DFT results

| Formula | Symmetry | Method | Result |
|---|---|---|---|
| Ba₂SmInSe₅ | Cmc2₁ | r2SCAN+rVV10 | field gradient Vzz (In) 9.82 ×10²¹ V/m²; field gradient's asymmetry (In) 0.85; quadrupole coupling size (In) 183 MHz; highest NQR line (In) 28.7 MHz |
| YZr2Cu4Si4 | Immm | DFT-r2SCAN | field gradient Vzz (Y) 1.11 ×10²¹ V/m²; field gradient's asymmetry (Y) 0.30; field gradient Vzz (Zr) 3.75 ×10²¹ V/m²; field gradient's asymmetry (Zr) 0.37; quadrupole coupling size (Zr) 15.9 MHz; highest NQR line (Zr) 4.66 MHz |